rev-vdW-DF2 gives ordered In<sub>0.875</sub>Ga<sub>0.125</sub>Se<sub>0.5</sub>S<sub>0.5</sub> (P3m1, No. 156) (-1.5% uniaxial deformation along [0001]) an average electron effective mass of 0.09 m_0.
MACE-MPA-0 (machine-learned potential) predicts that In<sub>2</sub>SnP (P6<sub>3</sub>/mmc, No. 194) has a bulk elastic modulus of 47 GPa.
PET-MAD-S 1.6+D3(BJ) (machine-learned potential) gives Zr<sub>2</sub>TiS<sub>4</sub>Se<sub>2</sub> (P3m1, No. 156) a bulk elastic modulus of 34 GPa.
DFT-r2SCAN gives Hf5MoC4N2 (C2/m) (on the lattice of Hf5ZrC4N2) a mean density of states in a window of roughly ±0.4 eV centred on E<sub>F</sub> of 0.254 states/eV per atom.
DFT-r2SCAN gives Mn<sub>4</sub>Co<sub>3</sub>Pt (P4/mmm, No. 123) (cell parameters taken from Mn<sub>4</sub>Co<sub>3</sub>Ni) a net spin moment of 2.13 μB/atom.
DFT-PBEsol predicts that La<sub>4</sub>Y<sub>2</sub>Ge<sub>3</sub>Se<sub>3</sub> (P-1, No. 2) has a volume of 27.1 Å3/atom.
DFT-r2SCAN gives ordered Cd<sub>0.5</sub>Zn<sub>0.5</sub>PbO<sub>2</sub> (Imm2, No. 44) (at 2.5 GPa) a maximum first-shell Pb–neighbour separation r<sub>max</sub> of 2.337 Å and a volume change of -10.72 %.
HSE06+D3(BJ) gives Zr2TiTaS8 (P-3m1) (remark: doubtful: it includes the strain energy of another functional's geometry) a formation energy per atom of -1.56 eV/atom.
DFT-r2SCAN predicts that Ba<sub>2</sub>InTe<sub>4</sub> (P2<sub>1</sub>/m, No. 11) (+3% equibiaxial strain in (001)) has an a of 8.622 Å, a cell parameter along the b axis of 7.040 Å, a lattice parameter c of 9.743 Å, a density of 5.303 g/cm³, an average nearest-neighbour interatomic distance of 3.010 Å and a distance from barium to the closest atom in its first coordination shell of 3.558 Å.
LDA (VWN) predicts that EuNiGa<sub>6</sub> (P4/mmm, No. 123) has a mean density of states in a window of roughly ±0.2 eV centred on E<sub>F</sub> of 0.385 states/eV per atom and a largest local magnetic moment (spin contribution) of 6.663 μ_B.
r²SCAN+D4 predicts that RbMg4Sb3 (P4/mmm) (-1% uniaxial strain along [001]) has a volume of 30.6 Å3/atom.
HISS predicts that CoGe2 (C2/m) (+1% biaxial strain in the (001) plane) has a computed band gap of 0.00 eV. Experiment gives unstrained CoGe2 (phase not stated) a band gap of 0 eV (metallic, no gap).